Calculated properties

r2SCAN+rVV10 run on MoSTe, nanosheet finished: calculated smallest direct gap = 1.514 eV
PBE+D3(BJ) run on Ga₂In₂SSe₃ (space group P3m1) finished: calculated smallest direct gap = 0.411 eV